Task: estimate the PBEsol result for the Pd-Ni-Sn compound PdNi$_2$Sn$_4$ (#12).
Answer: DOS within ~0.2 eV of E$_F$ 0.378 states/eV per atom, Voigt–Reuss–Hill shear modulus 48.82 GPa, VRH-averaged elastic modulus E 128.1 GPa, polycrystalline Poisson's ratio ν (Hill average) 0.312, speed of sound (longitudinal, polycrystalline) 4.456 km/s and transverse sound velocity v$_t$ of the polycrystalline aggregate 2.329 km/s